Simulation summary

orthorhombic Zn3S2Se (Pmn21, No. 31) by PBEsol → lowest optical phonon frequency at Γ (imaginary shown as negative) 52.35 1/cm, isotropic average of the lattice thermal conductivity tensor at 300 K 15.69 W m-1 K-1, mean phonon thermal conductivity κph at 300 K, excluding phonon-isotope scattering 16.38 W m-1 K-1
orthorhombic AlB3P2Sb2 (Cmm2, No. 35) by r²SCAN → density of states within about 0.2 eV of the Fermi energy 0.016 states/eV per atom
cubic SrCaAgAs (F-43m, No. 216) by MACE-MPA-0 (machine-learned potential) → lowest optical phonon frequency at Γ (imaginary shown as negative) 78.32 1/cm
monoclinic ZnCdHgSe2Te (Cm, No. 8) by PBEsol → E_form -0.40 eV/atom
trigonal Sn2HfS2Se4 (P3m1, No. 156) by rVV10 → E_form -0.71 eV/atom
monoclinic Mo2PtS6 (C2/m, No. 12) by rVV10 → compression modulus 54 GPa
PbGe3C2 (P3m1), at 5 GPa by PET-MAD-S 1.6 (machine-learned potential) → lowest optical phonon frequency at Γ (imaginary shown as negative) 61.04 1/cm
monoclinic BeZnSi2Sb2P2 (C2, No. 5) by PBEsol → mass density 4.252 g/cm3, avg. NN distance rNN 2.311 angstrom, cell length a 7.811 angstrom, cell parameter along the b axis 11.09 angstrom, cell length c 5.513 angstrom, β (conventional cell) 134.5 degrees
orthorhombic CaAg2 (Imma, No. 74) by r²SCAN (remark: without LO-TO splitting) → ω_max(Γ) 188 1/cm
tetragonal Fe3GaAl2 (P4/mmm, No. 123), (001)-plane biaxial strain: -3.6%, cell clamped out of plane by r²SCAN (remark: doubtful: it relaxed to a cell whose proportions differ from the given one's by over 8%) → density of states within about 0.2 eV of the Fermi energy 0.757 states/eV per atom, spin polarization P close to the Fermi level -58.55 %, largest on-site spin moment 1.986 μ_B, strain energy Es 50.02 meV/atom, average in-plane stress (tensile positive) -12.95 GPa
RbHgInF6 (P312) by r²SCAN → E_form -2.46 eV/atom
tetragonal CaPt2Ge2 (I4/mmm, No. 139) by r2SCAN-L → density of states within about 0.2 eV of the Fermi energy 0.497 states/eV per atom
tetragonal SrSiN2 (I-42d, No. 122), in the unit cell of SrGeN2 by PBEsol (remark: without LO-TO splitting) → ω_max(Γ) 835 1/cm
HfTaRh6 (P4/mmm) by BLYP → density of states within about 0.2 eV of the Fermi energy 0.758 states/eV per atom
rhombohedral MgCdZn2S4 (R3m, No. 160), uniaxial [11-20] strain of -2.4% by PBEsol (remark: without LO-TO splitting) → ω_max(Γ) 382 1/cm
NaBaHgSb (F-43m) by PBEsol → electron effective mass m* 0.18 m0
cubic Mg4SiGeO8 (F-43m, No. 216) by PBEsol → electron effective mass m* 0.36 m0
Ca2CdWO6 (R3) by PET-OMat-S (machine-learned potential) → lowest optical phonon frequency at Γ (imaginary shown as negative) 106.7 1/cm
trigonal Ta2Nb2CN (P3m1, No. 156) by BEEF-vdW → E_form -0.68 eV/atom
beta-GaS (P63/mmc) by LDA → computed bandgap 1.28 eV; vs measured: band gap 2.5 eV
tetragonal Ta4Au (I4/m, No. 87), biaxial ε∥ = +1%, (110) plane by PBEsol → mean atomic volume 17.7 Å^3/atom
tetragonal Cs2AuH5 (I4mm, No. 107) by r²SCAN → mean atomic volume 23.2 Å^3/atom
Rb2K3AuO2Te (Pmm2), on the lattice of Rb2K3AgO2Te by r²SCAN → low-frequency dielectric constant 7.3
tetragonal RuNiCu (I4mm, No. 107) by SevenNet-0 (machine-learned potential) → second-order elastic constant C44 75.72 GPa, ν_VRH 0.375, polycrystalline longitudinal sound velocity 4.931 km/s, speed of sound (shear waves, polycrystal) 2.208 km/s, Debye temperature derived from elastic moduli 321.9 K